DFT results

BaSrHf2O6 (space group I-42m) was studied in PBE, where its heat of formation equals -3.37 eV/atom.

CoPdNi (space group P3m1) was studied in LDA (remark: doubtful: it includes the strain energy of another functional's geometry), where its heat of formation equals 0.10 eV/atom.

A two-dimensional (2D) nanosheet of HfSTe (space group P3m1) (1-layer-thick film) was studied in r²SCAN+rVV10+SOC (remark: doubtful: it includes the strain energy of another functional's geometry), where its heat of formation equals -1.33 eV/atom.

Within SevenNet-0 (machine-learned potential), SrHfTe6 (space group Amm2) (remark: doubtful: it includes the strain energy of another functional's geometry) is found to have a heat of formation of -0.68 eV/atom.

MgCdZn3S5 (space group R3m) was studied in WC (remark: doubtful: it includes the strain energy of another functional's geometry), where its heat of formation equals -0.84 eV/atom.

Within PBEsol, Fe2Ni2AsP (space group R-3m) is found to have a heat of formation of -0.32 eV/atom.

Au2SiP2 (space group Cmcm) was studied in PET-MAD-S 1.6 (machine-learned potential), where its heat of formation equals 0.17 eV/atom.

Within r2SCAN, Cs6CuAgO2 (space group P-6m2) is found to have a heat of formation of -0.60 eV/atom.